When Ni2Cu7 (P-31m) is calculated with r²SCAN, the formation energy from the elements is 0.02 eV/atom. When GdMn4Al8 (I4/mmm) is calculated with r²SCAN, the plasma frequency is 3.70 eV, the rms electron group velocity at E_F is 4.31 ×10⁵ m/s, the ρ_0λ product is 18.2 ×10⁻¹⁶ Ω m², the lowest plasma frequency ω_p is 3.51 eV, the largest principal plasma frequency is 3.79 eV and the ρλ product along the best axis is 18.1 ×10⁻¹⁶ Ω m². When CeU4CN4 (R-3m) is calculated with r²SCAN, the average QTAIM charge of Ce is 1.56 e, the average QTAIM charge of U is 1.82 e, the average QTAIM charge of C is -1.86 e and the average QTAIM charge of N is -1.74 e. We ran r²SCAN on Ti5CoSb2 (I4/mcm) and found that its Fermi-level DOS including spin-orbit effects is 0.94 per eV per atom. When Cs5RbBi2 (P-6m2) is calculated with r²SCAN+rVV10, the formation energy from the elements is -0.51 eV/atom. When HfNb2Zn (P4/mmm) is calculated with r²SCAN, the shortest Hf–Zn distance is 2.81 Å and the d_NN(Nb–Nb) is 2.81 Å. We ran r²SCAN on VWIrPt (Pmmm) and found that its C11 is 456 GPa, its C12 is 278 GPa, its C13 is 207 GPa, its C22 is 457 GPa, its C23 is 197 GPa and its C33 is 543 GPa. We ran r²SCAN on HfRh6Al5 (Cmmm) and found that its n(Hf 5d) per atom summed over filled states is 2.9, its occupied Hf 5d band center relative to the Fermi level is -4.03 eV, its n(Rh 4d) per atom summed over filled states is 8.5, its occupied Rh 4d band center relative to the Fermi level is -3.50 eV, its n(Al 3p) per atom summed over filled states is 2.1 and its occupied Al 3p band center relative to the Fermi level is -4.56 eV. We ran r²SCAN on Mn4Ge7 (P-4c2) and found that its spin polarization ratio at the Fermi level is 0.0 %. We ran r²SCAN on NaTl2InF6 (Fm-3m) and found that its n(In 5p) per atom summed over filled states is 0.6, its DOS-weighted average of E − E_VBM over occupied In 5p states is -3.39 eV, its n(F 2p) per atom summed over filled states is 5.7 and its DOS-weighted average of E − E_VBM over occupied F 2p states is -2.07 eV. When LaPd6Te2 (I4mm) is calculated with r²SCAN, the width of the photon-energy range with hyperbolic dispersion is 0.00 eV and the mean ε2 over 800–2500 nm (interband only, no Drude term) is 26. We ran r²SCAN on FeGa2S4 (I-4) and found that its largest magnetic moment from the spin density integrated over an atomic sphere is 3.30 Bohr magnetons. When NH4HCO2 (Pc) is calculated with HSE06, the theoretical band gap is 6.39 eV. We ran HSE06 on C12H17NO4 (C2/c) and found that its theoretical band gap is 4.87 eV. We ran r²SCAN on Y3NiAl3Sn2 (P-62m) and found that its volume-normalized absorption cross section of a small nanosphere in water (400–700 nm) is 12 μm²/μm³ and its volume-normalized absorption cross section of a small nanosphere in water (700–1350 nm) is 4.7 μm²/μm³. We ran r²SCAN on LaCrO4Cl (C2/m) and found that its V_zz at the La nucleus is 0.70 ×10²¹ V/m², its EFG asymmetry parameter η at the La site is 0.59, its absolute value of eQV_zz/h at the lanthanum nucleus is 3.50 MHz, its highest ν_NQR(La) is 0.723 MHz, its V_zz at the Cr nucleus is 3.32 ×10²¹ V/m² and its EFG asymmetry parameter η at the Cr site is 0.31. When (H3O)NO3·2H2O (P212121) is calculated with r²SCAN+rVV10, the Bader volume averaged over N sites is 5.4 Å^3, the Bader volume averaged over H sites is 1.5 Å^3 and the Bader volume averaged over O sites is 15.9 Å^3. When La3PdIn11 (P4/mmm) is calculated with r²SCAN, the bare intraband plasma frequency ħω_p is 4.56 eV, the minimum Drude plasma frequency over polarization directions is 3.17 eV, the position of the lowest plasmon resonance is 11.78 eV, the localized surface plasmon resonance quality factor −ε_1/ε_2 at 633 nm is 0.67, the total solar absorptance of an opaque surface is 30 % and the light transmittance τ_v of a 10 nm layer is 21 %. We ran r²SCAN+rVV10 on RbCoZrSe3 (P21/m) and found that its average electron effective mass is 0.66 mₑ. We ran r²SCAN on TiWMn2 (P4/mmm) and found that its volume-normalized absorption cross section of a small nanosphere in water (400–700 nm) is 6.6 μm²/μm³ and its volume-normalized absorption cross section of a small nanosphere in water (700–1350 nm) is 1.9 μm²/μm³. When Sr2Pt6GeP (Pmmn) is calculated with r²SCAN, the CIELAB lightness L* is 76, the a* coordinate in CIELAB color space is -3, the yellowness (b*) is -1 and the CIELAB chroma is 3. When BaGdO3 (Imma) is calculated with r²SCAN, the D(E_F) is 0.29 per eV per atom. We ran r²SCAN on Cu2ZnO4 (I41/a) and found that its n(Cu 3d) per atom summed over filled states is 9.0, its DOS-weighted average of E − E_VBM over occupied Cu 3d states is -3.24 eV, its n(Zn 3d) per atom summed over filled states is 9.9, its DOS-weighted average of E − E_VBM over occupied Zn 3d states is -4.43 eV, its n(O 2p) per atom summed over filled states is 5.0 and its DOS-weighted average of E − E_VBM over occupied O 2p states is -3.12 eV. We ran r²SCAN+rVV10 on C10H8O6Zn (C2/c) and found that its formation energy from the elements is -0.51 eV/atom.